Relaxed structures from a DFT study of interstitial Cu at the Al core of the 30° Shockley partial in AlSb (F-43m)

They can include metastable forms and reference structures, such as a clean host or a free molecule. Learned potentials proposed many of the starting structures, and made any amorphous part.

The defect in the dipole's cell (Al288CuSb288, charge -1), relaxed in r2SCAN:
577
Lattice="23.3494 -21.4254 1.0394 22.1577 21.4254 -0.9375 0 0 17.4789" pbc="T T T"
Sb 13.613 10.24 -0.387
Al 16.154 11.126 -0.254
Al 31.294 11.148 -0.33
Sb 18.727 6.683 -0.212
Sb 26.308 6.673 -0.184
Al 21.255 7.565 -0.178
Al 28.823 7.559 -0.244
Sb 21.229 10.24 -0.187
Sb 28.79 10.231 -0.242
Al 23.754 11.128 -0.184
Sb 16.185 13.808 -0.22
Al 26.278 14.698 -0.175
Sb 23.758 13.803 -0.14
Al 18.724 14.697 -0.145
Sb 26.308 17.373 -0.088
Al 16.543 0.447 0.035
Sb 18.798 17.372 -0.043
Al 21.333 18.283 -0.024
Sb 14.08 -0.479 0.097
Al 29.27 -3.109 0.242
Al 14.121 -3.158 0.286
Sb 31.915 -7.566 0.421
Al 11.683 -6.843 0.499
Sb 11.689 -4.215 0.506
Sb 34.512 -3.946 0.514
Sb 9.137 -7.624 0.646
Al 34.456 -6.649 0.555
Al 6.658 -3.135 0.784
Al 37.065 -3.068 0.948
Sb 6.729 -0.447 0.968
Al 4.271 0.478 1.054
Sb 44.883 -0.461 1.176
Al 42.389 0.449 1.24
Sb 4.608 3.141 1.325
Sb 37.198 -0.405 1.373
Al 7.181 4.003 1.404
Sb 7.237 6.686 1.499
Al 37.576 4.079 1.616
Sb 37.618 6.739 1.655
Al 9.79 7.543 1.699
Sb 12.433 3.065 1.821
Sb 35.068 3.255 1.804
Al 32.584 7.619 1.798
Sb 32.567 10.279 1.828
Al 12.346 11.16 1.776
Al 14.959 3.996 1.95
Sb 14.909 6.677 1.872
Sb 30.091 6.678 1.931
Sb 17.429 10.244 1.944
Al 27.53 11.123 1.95
Al 30.155 4.002 1.993
Sb 22.523 6.674 2.014
Al 17.444 7.565 1.961
Al 25.043 7.561 2.002
Sb 25.012 10.234 1.996
Al 19.962 11.13 1.998
Sb 19.979 13.807 2.042
Sb 27.523 13.792 1.991
Sb 10.407 -0.664 2.081
Sb 32.741 -0.459 2.105
Sb 20.072 3.115 2.061
Sb 27.648 3.11 2.058
Al 22.592 4.001 2.073
Al 22.507 14.701 2.056
Al 25.086 18.286 2.124
Sb 25.295 -0.459 2.209
Al 12.792 0.43 2.24
Al 20.235 0.445 2.226
Al 27.802 0.439 2.171
Sb 22.562 17.376 2.154
Sb 17.734 -0.452 2.268
Sb 20.395 -18.296 2.398
Al 22.916 -17.39 2.362
Sb 22.989 -14.713 2.442
Al 22.99 -6.687 2.443
Sb 22.928 -4.014 2.366
Al 17.868 -3.124 2.39
Al 25.45 -3.129 2.37
Al 17.97 -13.805 2.505
Al 25.518 -13.822 2.454
Sb 17.976 -11.135 2.531
Sb 25.545 -11.144 2.481
Al 28.079 -10.26 2.531
Al 20.492 -10.248 2.482
Sb 20.47 -7.575 2.461
Sb 28.072 -7.581 2.498
Al 15.418 -6.704 2.54
Sb 15.369 -4.031 2.48
Sb 30.565 -4.011 2.466
Al 30.605 -6.689 2.578
Al 10.399 -3.259 2.644
Al 33.089 -3.076 2.581
Al 35.053 0.717 2.615
Sb 33.166 -11.184 2.691
Al 12.936 -10.291 2.667
Sb 12.923 -7.633 2.699
Sb 35.722 -7.569 2.773
Al 7.877 -6.746 2.848
Sb 7.887 -4.086 2.921
Al 38.27 -6.707 2.996
Sb 38.338 -4.028 3.107
Al 8.18 0.439 3.084
Al 40.897 -3.145 3.191
Sb 3.07 -0.457 3.239
Al 0.582 0.459 3.303
Sb 41.147 -0.474 3.408
Al 38.652 0.401 3.512
Sb 8.495 3.082 3.579
Sb 38.799 3.101 3.752
Al 11.074 3.907 3.94
Sb 11.073 6.613 3.913
Al 36.364 7.613 3.859
Al 33.863 4.18 3.998
Sb 33.826 6.819 3.991
Al 13.606 7.55 4.034
Sb 13.611 10.247 3.988
Al 31.309 11.144 4.035
Al 28.827 7.577 4.117
Sb 28.795 10.246 4.123
Al 16.151 11.135 4.119
Sb 16.256 3.108 4.173
Sb 31.42 3.108 4.166
Al 18.786 4 4.229
Al 26.378 4.002 4.236
Sb 18.723 6.676 4.16
Sb 26.315 6.676 4.182
Al 21.252 7.561 4.193
Sb 21.231 10.237 4.183
Al 23.755 11.129 4.186
Sb 16.173 13.819 4.158
Sb 23.767 13.805 4.228
Al 18.714 14.7 4.231
Al 26.288 14.702 4.194
Al 31.514 0.41 4.312
Sb 23.868 3.111 4.265
Sb 18.772 17.376 4.342
Sb 26.339 17.379 4.279
Sb 21.526 -0.453 4.405
Sb 29.014 -0.459 4.394
Al 16.427 0.441 4.429
Al 24.028 0.44 4.383
Al 21.309 18.282 4.353
Sb 24.161 -18.288 4.541
Al 21.647 -3.124 4.537
Sb 13.915 -0.47 4.522
Al 19.142 -17.399 4.6
Al 26.701 -17.387 4.556
Sb 26.779 -14.709 4.642
Al 21.73 -13.822 4.635
Sb 24.257 -7.58 4.638
Al 19.204 -6.69 4.646
Sb 19.14 -4.018 4.573
Sb 26.726 -4.022 4.581
Al 29.252 -3.121 4.613
Sb 19.211 -14.719 4.673
Al 29.321 -13.827 4.712
Sb 21.749 -11.145 4.664
Sb 29.358 -11.142 4.73
Al 16.717 -10.252 4.726
Al 24.273 -10.255 4.662
Sb 16.694 -7.583 4.712
Al 26.785 -6.696 4.668
Al 14.097 -3.141 4.66
Sb 14.211 -11.158 4.825
Al 31.899 -10.254 4.849
Sb 31.915 -7.558 4.789
Sb 34.477 -3.905 4.832
Al 11.641 -6.71 4.875
Al 34.449 -6.612 4.913
Sb 11.602 -4.03 4.887
Sb 9.135 -7.616 5.014
Al 6.706 -3.148 5.15
Al 35.106 0.717 5.23
Al 37.063 -3.1 5.285
Sb 6.919 -0.465 5.28
Al 4.41 0.455 5.393
Sb 44.82 -0.46 5.57
Al 42.323 0.449 5.646
Sb 37.421 -0.471 5.72
Sb 4.631 3.129 5.686
Al 7.194 3.999 5.756
Sb 7.245 6.684 5.858
Al 37.6 4.081 5.954
Sb 37.626 6.742 6.022
Sb 35.11 3.235 6.126
Al 9.795 7.543 6.062
Al 12.338 11.182 6.144
Sb 12.401 3.047 6.203
Sb 14.899 6.662 6.244
Al 32.577 7.635 6.202
Sb 32.565 10.291 6.214
Al 14.941 3.976 6.325
Al 30.134 4.028 6.32
Sb 30.082 6.699 6.296
Al 17.436 7.557 6.33
Sb 17.427 10.237 6.31
Al 27.531 11.117 6.322
Sb 20.079 3.115 6.43
Sb 27.636 3.114 6.425
Al 22.598 4 6.443
Sb 22.527 6.674 6.382
Al 25.047 7.561 6.368
Sb 25.012 10.233 6.365
Al 19.962 11.124 6.366
Sb 19.983 13.801 6.406
Sb 27.52 13.786 6.366
Al 22.51 14.699 6.421
Sb 32.948 -0.396 6.454
Sb 22.57 17.375 6.512
Al 25.094 18.289 6.482
Sb 17.762 -0.456 6.591
Sb 25.261 -0.459 6.594
Al 20.257 0.445 6.571
Al 27.758 0.441 6.561
Al 22.906 -17.39 6.736
Sb 22.908 -4.018 6.736
Al 25.421 -3.129 6.736
Al 12.642 0.412 6.722
Sb 20.381 -18.296 6.773
Sb 22.984 -14.713 6.814
Al 25.513 -13.816 6.825
Sb 20.465 -7.576 6.836
Al 22.983 -6.69 6.816
Sb 15.375 -4.035 6.833
Sb 30.588 -3.988 6.821
Al 17.874 -3.127 6.752
Al 17.976 -13.802 6.872
Sb 17.976 -11.132 6.903
Sb 25.545 -11.139 6.851
Al 28.08 -10.253 6.904
Al 20.491 -10.248 6.854
Sb 28.079 -7.571 6.867
Al 15.425 -6.706 6.9
Al 30.614 -6.671 6.946
Al 12.937 -10.29 7.013
Sb 12.927 -7.634 7.012
Al 33.12 -3.039 6.95
Sb 33.166 -11.184 7.056
Sb 35.701 -7.541 7.143
Al 7.874 -6.755 7.223
Al 10.381 -3.256 7.163
Sb 7.872 -4.097 7.318
Al 38.252 -6.694 7.377
Sb 38.286 -4.014 7.501
Al 40.852 -3.134 7.572
Sb 3.11 -0.452 7.553
Al 0.617 0.458 7.632
Al 8.022 0.469 7.564
Sb 10.391 -0.655 7.712
Sb 41.052 -0.457 7.825
Al 38.549 0.475 7.964
Sb 8.463 3.105 7.962
Sb 38.78 3.149 8.135
Al 36.363 7.615 8.225
Al 11.057 3.913 8.318
Al 33.861 4.063 8.338
Sb 11.065 6.618 8.286
Sb 33.851 6.733 8.349
Sb 13.61 10.248 8.347
Al 13.602 7.552 8.4
Al 31.295 11.149 8.41
Sb 16.271 3.109 8.539
Sb 31.373 3.169 8.512
Sb 18.728 6.682 8.528
Al 28.822 7.563 8.496
Sb 28.79 10.233 8.497
Al 16.152 11.131 8.483
Sb 16.181 13.813 8.517
Al 31.576 0.516 8.558
Sb 23.868 3.109 8.64
Al 18.793 4.008 8.595
Al 26.38 4.005 8.608
Sb 26.307 6.677 8.555
Al 21.257 7.564 8.562
Sb 21.23 10.239 8.553
Al 23.755 11.127 8.556
Sb 23.759 13.803 8.599
Al 18.72 14.698 8.592
Al 26.279 14.697 8.565
Sb 29.084 -0.446 8.718
Sb 18.787 17.374 8.689
Sb 26.31 17.371 8.651
Al 21.326 18.283 8.712
Sb 14.081 -0.479 8.837
Sb 21.495 -0.453 8.788
Al 16.544 0.446 8.776
Al 24.001 0.436 8.768
Sb 24.17 -18.289 8.903
Al 26.709 -17.389 8.915
Sb 19.133 -4.014 8.95
Sb 26.704 -4.015 8.936
Al 21.645 -3.124 8.917
Al 29.222 -3.119 8.933
Al 19.14 -17.393 8.977
Sb 19.209 -14.714 9.045
Sb 26.782 -14.712 9.004
Al 21.728 -13.821 9.007
Sb 21.751 -11.144 9.034
Al 24.274 -10.254 9.033
Sb 24.26 -7.578 9.007
Al 19.195 -6.687 9.02
Al 26.787 -6.69 9.034
Al 14.124 -3.158 9.027
Al 29.326 -13.836 9.077
Sb 29.357 -11.15 9.098
Al 16.708 -10.252 9.097
Sb 16.682 -7.581 9.086
Sb 14.194 -11.144 9.195
Al 31.899 -10.26 9.215
Sb 31.914 -7.567 9.153
Al 11.684 -6.843 9.239
Sb 11.691 -4.214 9.246
Al 34.434 -6.586 9.295
Sb 34.404 -3.876 9.276
Sb 9.138 -7.623 9.386
Al 6.659 -3.135 9.523
Al 36.992 -3.071 9.685
Sb 6.729 -0.447 9.707
Al 4.271 0.478 9.794
Sb 44.882 -0.461 9.915
Al 42.388 0.448 9.978
Sb 37.202 -0.409 10.11
Sb 4.609 3.14 10.064
Al 7.181 4.003 10.143
Sb 7.237 6.687 10.238
Al 37.576 4.082 10.354
Sb 37.619 6.743 10.394
Al 9.79 7.544 10.437
Sb 35.066 3.27 10.542
Al 32.584 7.623 10.54
Al 12.343 11.171 10.508
Sb 12.433 3.066 10.561
Sb 14.908 6.678 10.607
Sb 32.567 10.282 10.569
Al 14.959 3.997 10.687
Al 30.156 4.011 10.74
Sb 30.091 6.685 10.673
Al 17.443 7.566 10.699
Al 25.045 7.561 10.742
Sb 17.428 10.245 10.68
Sb 25.013 10.233 10.737
Al 19.962 11.13 10.736
Al 27.531 11.121 10.692
Sb 27.524 13.79 10.732
Sb 10.407 -0.664 10.821
Sb 32.724 -0.403 10.782
Sb 20.074 3.114 10.801
Sb 27.648 3.12 10.795
Al 22.594 4 10.813
Sb 22.525 6.674 10.754
Sb 19.978 13.807 10.778
Al 22.507 14.701 10.794
Sb 25.3 -0.457 10.949
Al 27.803 0.45 10.891
Sb 22.561 17.376 10.888
Al 25.086 18.285 10.861
Sb 17.736 -0.452 11.009
Al 12.792 0.43 10.98
Al 20.238 0.445 10.968
Sb 20.394 -18.297 11.137
Al 22.915 -17.391 11.101
Sb 22.932 -4.012 11.11
Sb 30.499 -4.045 11.137
Al 17.871 -3.124 11.133
Al 25.454 -3.127 11.124
Sb 22.987 -14.716 11.182
Al 17.971 -13.802 11.244
Al 25.515 -13.826 11.193
Sb 25.539 -11.15 11.221
Al 20.493 -10.246 11.222
Sb 20.471 -7.573 11.202
Sb 28.057 -7.591 11.238
Al 22.991 -6.685 11.185
Sb 15.372 -4.03 11.221
Sb 17.977 -11.132 11.271
Al 28.071 -10.267 11.271
Al 15.42 -6.703 11.281
Al 30.589 -6.711 11.3
Al 35.049 0.721 11.31
Sb 33.166 -11.183 11.426
Al 12.937 -10.289 11.408
Sb 12.924 -7.631 11.44
Al 10.4 -3.259 11.384
Al 32.963 -2.998 11.399
Sb 35.716 -7.557 11.496
Al 7.878 -6.746 11.588
Al 38.264 -6.7 11.733
Sb 7.888 -4.086 11.66
Sb 38.325 -4.021 11.829
Al 8.18 0.439 11.823
Al 40.886 -3.144 11.923
Sb 3.07 -0.457 11.978
Al 0.581 0.458 12.042
Sb 41.148 -0.474 12.147
Al 38.653 0.399 12.248
Sb 8.495 3.082 12.318
Sb 38.797 3.101 12.489
Al 36.364 7.613 12.598
Al 11.073 3.908 12.679
Al 33.854 4.181 12.738
Sb 11.072 6.615 12.652
Sb 33.826 6.82 12.731
Sb 13.611 10.246 12.718
Al 13.607 7.55 12.769
Al 31.309 11.144 12.777
Sb 16.256 3.109 12.911
Sb 31.42 3.095 12.907
Sb 18.723 6.676 12.898
Sb 26.316 6.676 12.924
Al 21.252 7.562 12.933
Al 28.83 7.573 12.863
Sb 21.23 10.238 12.921
Sb 28.796 10.243 12.866
Al 16.15 11.135 12.855
Al 23.755 11.129 12.926
Sb 16.175 13.82 12.891
Al 26.288 14.701 12.933
Al 31.533 0.374 13.03
Sb 23.87 3.111 13.007
Al 18.786 4 12.968
Al 26.381 4.002 12.977
Sb 23.766 13.806 12.967
Al 18.715 14.7 12.968
Sb 26.338 17.379 13.017
Sb 21.531 -0.453 13.146
Sb 29.013 -0.442 13.125
Al 24.033 0.44 13.123
Sb 18.776 17.377 13.071
Al 21.312 18.283 13.088
Al 16.427 0.441 13.168
Sb 24.161 -18.289 13.28
Al 19.141 -17.398 13.339
Al 26.701 -17.387 13.296
Sb 19.146 -4.017 13.317
Sb 26.763 -4.006 13.326
Al 21.655 -3.124 13.283
Al 29.318 -3.098 13.324
Sb 13.914 -0.47 13.261
Sb 19.211 -14.719 13.412
Sb 26.779 -14.709 13.381
Al 21.73 -13.821 13.375
Sb 21.751 -11.143 13.404
Al 24.275 -10.251 13.402
Sb 24.263 -7.574 13.379
Al 19.206 -6.689 13.387
Al 26.791 -6.682 13.409
Al 14.097 -3.141 13.4
Al 29.321 -13.828 13.452
Sb 29.357 -11.143 13.468
Al 16.717 -10.251 13.466
Sb 16.695 -7.583 13.453
Sb 31.921 -7.562 13.512
Sb 14.212 -11.158 13.565
Al 31.9 -10.258 13.584
Al 11.641 -6.71 13.615
Sb 11.602 -4.03 13.627
Sb 34.518 -3.93 13.568
Al 34.46 -6.632 13.657
Cu 31.898 -2.33 13.694
Sb 9.135 -7.617 13.755
Al 6.704 -3.148 13.888
Al 35.123 0.717 13.919
Al 37.095 -3.107 14.037
Sb 6.918 -0.465 14.019
Al 4.41 0.455 14.132
Sb 44.82 -0.46 14.309
Al 42.323 0.45 14.385
Sb 4.63 3.129 14.426
Sb 37.426 -0.472 14.459
Al 7.194 3.998 14.496
Sb 7.245 6.683 14.597
Al 37.596 4.075 14.692
Sb 37.624 6.736 14.76
Al 9.794 7.543 14.802
Sb 12.4 3.048 14.942
Sb 35.104 3.222 14.862
Al 32.578 7.631 14.943
Al 12.346 11.16 14.884
Sb 14.898 6.662 14.981
Sb 30.086 6.685 15.042
Sb 17.426 10.237 15.047
Sb 32.565 10.288 14.955
Al 14.941 3.977 15.063
Al 30.146 4.01 15.065
Sb 22.526 6.674 15.122
Al 17.435 7.557 15.068
Al 25.046 7.56 15.109
Sb 25.012 10.232 15.105
Al 19.961 11.125 15.104
Al 27.53 11.117 15.063
Sb 19.982 13.802 15.145
Sb 27.519 13.786 15.106
Sb 32.996 -0.399 15.229
Sb 20.079 3.115 15.169
Sb 27.641 3.114 15.168
Al 22.598 4.001 15.182
Al 22.51 14.7 15.16
Sb 22.569 17.375 15.25
Al 25.093 18.289 15.22
Sb 17.762 -0.455 15.33
Sb 25.266 -0.462 15.337
Al 20.257 0.446 15.31
Al 27.76 0.443 15.3
Sb 20.381 -18.295 15.511
Al 22.906 -17.388 15.475
Sb 22.926 -4.016 15.481
Al 17.874 -3.127 15.491
Al 25.447 -3.132 15.478
Al 12.641 0.413 15.461
Sb 22.986 -14.711 15.553
Al 17.974 -13.804 15.611
Al 25.515 -13.814 15.564
Sb 17.976 -11.134 15.643
Sb 25.549 -11.135 15.59
Al 20.492 -10.247 15.593
Al 28.085 -10.249 15.642
Sb 20.468 -7.575 15.576
Sb 28.087 -7.566 15.605
Al 15.424 -6.707 15.64
Al 22.987 -6.688 15.556
Sb 15.375 -4.035 15.573
Sb 30.623 -3.997 15.585
Al 30.633 -6.692 15.673
Al 33.22 -3.094 15.745
Sb 33.166 -11.184 15.796
Al 12.936 -10.292 15.753
Sb 12.926 -7.635 15.752
Sb 35.718 -7.57 15.877
Al 10.38 -3.256 15.902
Al 7.873 -6.755 15.963
Al 38.264 -6.701 16.116
Sb 7.87 -4.097 16.058
Sb 38.33 -4.02 16.241
Al 40.882 -3.134 16.312
Sb 3.109 -0.452 16.292
Al 8.021 0.469 16.304
Al 0.617 0.459 16.372
Sb 10.39 -0.655 16.451
Sb 41.053 -0.455 16.566
Al 38.549 0.478 16.705
Sb 8.462 3.105 16.701
Sb 38.781 3.15 16.874
Sb 11.064 6.617 17.026
Al 36.361 7.609 16.964
Al 11.057 3.913 17.058
Al 33.863 4.049 17.081
Sb 33.85 6.722 17.088
Al 13.603 7.546 17.142
Sb 16.27 3.11 17.278
Sb 31.385 3.129 17.259
Al 18.792 4.009 17.334
Al 31.576 0.464 17.354
Sb 23.868 3.108 17.379
Al 26.38 4.001 17.351
Sb 21.494 -0.453 17.526
Sb 29.077 -0.451 17.467
Al 24 0.436 17.506
Sb 24.17 -18.288 17.642
Al 19.142 -17.392 17.716
Al 26.709 -17.389 17.654
Sb 26.783 -14.711 17.743
Al 21.73 -13.819 17.746
Sb 24.267 -7.575 17.746
Sb 19.133 -4.015 17.687
Sb 26.743 -4.014 17.682
Al 21.645 -3.125 17.651
Sb 19.21 -14.714 17.785
Al 29.327 -13.837 17.816
Sb 21.754 -11.142 17.773
Sb 29.36 -11.15 17.837
Al 16.707 -10.255 17.836
Al 24.278 -10.251 17.772
Sb 16.681 -7.583 17.825
Al 19.195 -6.688 17.758
Al 26.797 -6.689 17.775
Sb 14.193 -11.149 17.934
Al 31.901 -10.262 17.957
